* β-Ga₂O₃ (#12), Zr-vacancy pair (Zr_Ga–Va_Ga), at Ga sites with 4 O neighbors (average 1.84 Å) and 4 O neighbors (average 1.84 Å), spin moment 1 μB in the -1 charge state and 0 μB in the -2 charge state, with the -1 charge state in a metastable structure: HISS + one-dimensional multiphonon theory with HSE06 coupling (remark: it has rearranged away from the named sites; one charge is never the lowest (negative U); the host also self-traps holes; from an extrapolated curve; near or past the s-wave limit, so it only shows fast capture; such values missed their lab check badly, and real capture can be far faster) direct multiphonon capture cross-section at 300 K (hole capture at charge -2) 1.1e-14 cm²
* aqueous conversion of [Mg(C4H3O6)(H2O)4]⁻ (octahedral, singlet, ligand bound by 1 alcohol O and 1 alcohol OH, protonated at coordinated alcohol O) to [Mg(C4H4O6)(OH)(H2O)2]⁻ (octahedral, singlet, ligand bound by 1 alcohol OH and 2 carboxyl O, protonated at alcohol O and coordinated alcohol O), balanced by liquid water; ligand, in any protonation state: L-tartrate: ωB97M-V/SMD//B3LYP-D4 with 12 explicit outer waters and a learned potential's vibrations (remark: not checked against measurements; unsure by about 10 kJ/mol) standard Gibbs energy change at 25 °C 18.0 kJ/mol
* additional Mn atom in carbon-doped oxide (SiCOH) with one methyl per Si atom, mean of per-cell minimum-energy sites: PBEsol on r2SCAN geometries (remark: not checked against measurements; the glass is a bond-switching model) transition level above valence band (+2/0) 2.39 eV
* atomic Cl adsorbed on Al/Ni-terminated NiAl(110) precovered with 7.5 Cl per nm², 0.94 nm² cell: rev-vdW-DF2 (remark: this method missed its lab check on clean surfaces) adsorption energy (negative if bound) -3.62 eV, change in adsorption energy from the clean surface (positive if weaker) -0.30 eV
* wurtzite AlN with Mg on 8.33% of the cation sites and Si on 8.33% of the cation sites, (0001) film at +2% biaxial strain, one quasi-random Al40Mg4Si4N48 cell, lowest unconstrained path found for polarization reversal in 48 formula units: r²SCAN (remark: not checked against measurements) switching barrier 73.2 meV per formula unit
* ZnInGaO₄ (#160), Fe incorporated on the Zn sublattice (Fe_Zn), modeled as ordered, net defect charge +1 e, 2S = 5, defects at 1 × 10²⁶ m⁻³, scattering by free carriers omitted: r2SCAN + T-matrix and Boltzmann transport (remark: this method missed its lab check on dopants that give free carriers; the defect's scattering is probably a little low; leaves out scattering by the defect's spin or reorientation; the real, disordered material conducts heat much less well) mean phonon-defect scattering rate (0.5 THz) 0.0024 ns⁻¹, mean phonon-defect scattering rate (1 THz) 0.050 ns⁻¹, mean phonon-defect scattering rate (1.5 THz) 0.42 ns⁻¹, mean phonon-defect scattering rate (2 THz) 1.4 ns⁻¹
* monoclinic HfO₂, Nb-Sc pair (Nb_Hf–Sc_Hf), defect charge of 0: r²SCAN Bader charge of O (one atom 0.6 Å from the defect's centre) -1.19 e, Bader charge of O (one atom 2.3 Å from the defect's centre) -1.26 e, Bader charge of O (one atom 2.4 Å from the defect's centre, the lower in value of 2 sorts there) -1.35 e, Bader charge of O (one atom 2.4 Å from the defect's centre, the higher in value of 2 sorts there) -1.24 e, Bader charge of O (one atom 2.8 Å from the defect's centre) -1.29 e, Bader charge of O (mean over 2 atoms 2.9 Å from the defect's centre) -1.31 e
* reaction Ir(CH2CHCHCH2)(Cp)* → Ir(Cp)* + CH2CHCHCH2* on Ir(111) precovered with 5.6 NH per nm², simulation cell of 1.61 nm² in the surface plane: r2SCAN+rVV10//rev-vdW-DF2 (remark: the same calculation in rev-vdW-DF2 missed its lab check on clean surfaces' barriers; the layer has a lower arrangement that the search missed; counts from the reactant's rearranged layer; the top may be too high, as its layer is in a higher form than the reactant's; the search may have missed a lower arrangement of the layer; DFT didn't follow the whole path; it binds differently on the clean surface; the clean surface's value is doubtful) energy of the transition state less that on the clean surface, both relative to the gas 2.15 eV
* the reaction Al(CH3CH(CH2)CH3)2(dmap)* → Al(CH3CH(CH2)CH3)2* + dmap* on Al/Cu-terminated η2-CuAl(001) (axes b < c < a), dmap: 1-dimethylamino-2-propoxide: RPBE//rev-vdW-DF2 (remark: this method puts whole depositions too far uphill) reaction energy (each species adsorbed separately) 0.22 eV
* bond scission in Mo(NH₃)I₃* to give MoI₃* and NH₃* on a β-Mo₂N(001) slab terminated by Mo and N atoms: r2SCAN+rVV10//rev-vdW-DF2 (remark: this method puts whole depositions too far uphill; may include the slab's own magnetism; close to its periodic image, so may depend on the cell's size; the program warned about an electronic state) reaction energy (each species adsorbed separately) -0.03 eV
* (1-102) face of alpha-phase Al₂O₃, hydroxylated to 4.1 terminally bound and 4.1 bridge-bonded OH per nm², C atom (in C2H5S; bonded to 2 H, C and S) of reacted EtSH (split into C2H5S (on Al) and H (on O)), surface coverage 0.82 nm⁻²: PBEsol ΔSCF on r2SCAN+rVV10 geometries (remark: its lab check passed, but had no case like this; other products may be lower) core-level C 1s binding energy (from the vacuum level of the adsorbate-free surface, calibrated to one measured line) 289.98 eV
* gallium zinc oxide (amorphous, 2 Ga per 1 Zn), O atom (bonded to 2 Ga and 1 Zn; 2.89 Å from the defect) at interstitial H (charge -1; as a hydroxyl; nearest metals Ga at 2.4 Å, Ga at 2.4 Å, Ga at 2.6 Å, Ga at 2.9 Å and Ga at 3.0 Å): LAK on r2SCAN geometries (remark: such values missed their lab check; a learned potential made the glass; metals trap two of the electrons; includes a lasting rearrangement of the glass) quadrupole coupling C_Q of ¹⁷O 3.83 MHz